Computed values

[r2SCAN+rVV10] unsupported 16-cation-layer Hf0.5Zr0.5O2 (100) slab cleaved from the tetragonal P42/nmc phase, indexed with a = 3.6 Å, b = 3.6 Å, c = 5.2 Å, alternating Hf/Zr layers, no adsorbates (remark: not checked against measurements): in-plane surface stress τ in the direction of the 5.18 Å cell vector (positive in tension) = -5.34 N/m, surface stress perpendicular to the 5.18 Å cell edge (tensile positive) = 9.25 N/m, shear surface stress abs(f_12) (axis 1 along the 5.18 Å lattice vector) = 0.08 N/m
[r2SCAN+rVV10] a free-standing (-101) film of 8 cation layers cut from monoclinic (P21/c) HfO2, with 4 H2O taken up on each face per 35 Å² cell (remark: not checked against measurements): in-plane surface stress τ in the direction of the 5.18 Å cell vector (positive in tension) = 0.56 N/m, surface stress perpendicular to the 5.18 Å cell edge (tensile positive) = 1.48 N/m, shear surface stress abs(f_12) (axis 1 along the 5.18 Å lattice vector) = 0.01 N/m